Simulation summary

| Formula | Symmetry | Method | Mean distance from Hg to its 8 nearest neighbours [Å] |
|---|---|---|---|
| ordered Cd0.5Hg0.5IrO3 | Amm2, No. 38 | DFT-PBE | 2.618 |